Computed values

Be and Ge co-doped wurtzite AlN (16.7% and 16.7% of cation sites, respectively), stress-free, single Al32Be8Ge8N48 special quasirandom structure, collective polarization reversal through the hexagonal-BN-like intermediate by r2SCAN+rVV10 (remark: this method missed its lab check; real films switch at far lower fields) => intrinsic coercive field from the path's steepest slope (forward) 34.8 MV/cm, intrinsic coercive field from the path's steepest slope (backward) 34.8 MV/cm
wurtzite AlN with substitutional Ti (2.08% of cations) and substitutional C (2.08% of anions), stress-free, single Al47TiCN47 special quasirandom structure, collective polarization reversal through the hexagonal-BN-like intermediate by DFT-PBEsol (remark: the same calculation in r2SCAN+rVV10 missed its lab check; real films switch at far lower fields) => intrinsic coercive field from the path's steepest slope (forward) 25.9 MV/cm, intrinsic coercive field from the path's steepest slope (backward) 24.9 MV/cm
polar orthorhombic (Pca21) Hf0.5Zr0.5O2 with Sn on 6.25% of the cation sites, (111) film at -2% biaxial strain, one quasi-random Hf15Zr15Sn2O64 cell, uniform polarization reversal with oxygen crossing the cation planes, through Pbcm by DFT-r2SCAN (remark: the same calculation in r2SCAN+rVV10 missed its lab check; real films switch at far lower fields) => intrinsic coercive field from the path's steepest slope (forward) 15.1 MV/cm, intrinsic coercive field from the path's steepest slope (backward) 15.2 MV/cm
polar orthorhombic (Pca21) ZrO2 with Mg on 6.25% of the cation sites and compensating vacancies on 3.12% of the O sites, (111) film, 0% biaxial strain, Zr30Mg2O62 SQS cell, homogeneous polarization switching with polar and spacer layers interchanged by DFT-PBEsol (remark: the same calculation in r2SCAN+rVV10 missed its lab check; real films switch at far lower fields) => intrinsic coercive field from the path's steepest slope (forward) 6.0 MV/cm, intrinsic coercive field from the path's steepest slope (backward) 2.1 MV/cm
(Mg, Zr)-codoped wurtzite AlN (12.5% and 12.5% of cation sites, respectively) with the dopants ordered into continuous columns parallel to c, mechanically free, Al36Mg6Zr6N48 cell, homogeneous polarity inversion along the layered hexagonal pathway by DFT-r2SCAN (remark: the same calculation in r2SCAN+rVV10 missed its lab check; real films switch at far lower fields) => intrinsic coercive field from the path's steepest slope (forward) 22.9 MV/cm, intrinsic coercive field from the path's steepest slope (backward) 22.3 MV/cm
La- and Cl-doped o-ZrO2 (Pca2₁), La on 3.12% of cation sites and Cl on 1.56% of anion sites, unstressed, a single quasi-random Zr31LaO63Cl supercell, uniform P reversal in which polar and spacer layers trade places by DFT-r2SCAN (remark: the same calculation in r2SCAN+rVV10 missed its lab check; another path to the same state is lower; real films switch at far lower fields) => intrinsic coercive field from the path's steepest slope (forward) 10.4 MV/cm, intrinsic coercive field from the path's steepest slope (backward) 6.6 MV/cm
o-Hf0.5Zr0.5O2 (Pca2₁, polar), (011) film, +3% biaxial strain, Hf16Zr16O64 SQS cell, homogeneous polarization switching with polar and spacer layers interchanged by r2SCAN+rVV10 (remark: this method missed its lab check; real films switch at far lower fields) => intrinsic coercive field from the path's steepest slope (forward) 10.5 MV/cm, intrinsic coercive field from the path's steepest slope (backward) 8.5 MV/cm
polar orthorhombic (Pca21) ZrO2 with Sr on 6.25% of the cation sites and Ta on 12.5% of the cation sites, stress-free, one quasi-random Zr26Ta4Sr2O64 cell, uniform polarization reversal through the tetragonal structure by DFT-r2SCAN (remark: the same calculation in r2SCAN+rVV10 missed its lab check; probably an upper bound; the tetragonal structure is distorted; real films switch at far lower fields) => intrinsic coercive field from the path's steepest slope (forward) 11.9 MV/cm, intrinsic coercive field from the path's steepest slope (backward) 6.8 MV/cm
polar orthorhombic (Pca21) HfO2 with Sr on 6.25% of the cation sites and compensating vacancies on 3.12% of the O sites, (111) epitaxial film, biaxial strain of -2%, alloy modelled by one Hf30Sr2O62 SQS, spatially uniform switching by oxygen transit through the metal planes, via Pbcm by DFT (LDA) (remark: the same calculation in r2SCAN+rVV10 missed its lab check; real films switch at far lower fields) => intrinsic coercive field from the path's steepest slope (forward) 16.5 MV/cm, intrinsic coercive field from the path's steepest slope (backward) 19.4 MV/cm
In-doped wurtzite GaN with In on 16.7% of cation sites, biaxially strained (-1%) (0001) film, single Ga40In8N48 SQS, coherent polarization reversal through the layered hexagonal phase by DFT (LDA) (remark: the same calculation in r2SCAN+rVV10 missed its lab check; real films switch at far lower fields) => intrinsic coercive field from the path's steepest slope (forward) 48.8 MV/cm, intrinsic coercive field from the path's steepest slope (backward) 49.0 MV/cm
polar orthorhombic (Pca21) Hf0.5Zr0.5O2 with N on 3.12% of the anion sites and compensating vacancies on 1.56% of the O sites, (111) film at 0% biaxial strain, one quasi-random Hf16Zr16O61N2 cell, uniform polarization reversal with oxygen crossing the cation planes, through Pbcm by DFT (LDA) (remark: the same calculation in r2SCAN+rVV10 missed its lab check; real films switch at far lower fields) => intrinsic coercive field from the path's steepest slope (forward) 20.1 MV/cm, intrinsic coercive field from the path's steepest slope (backward) 19.7 MV/cm
polar orthorhombic (Pca21) ZrO2 with Er on 6.25% of the cation sites and compensating vacancies on 1.56% of the O sites, (111) epitaxial film, biaxial strain of 0%, alloy modelled by one Zr30Er2O63 SQS, spatially uniform switching by oxygen transit through the metal planes, via Pbcm by r2SCAN+rVV10 (remark: this method missed its lab check; real films switch at far lower fields) => intrinsic coercive field from the path's steepest slope (forward) 15.9 MV/cm, intrinsic coercive field from the path's steepest slope (backward) 14.3 MV/cm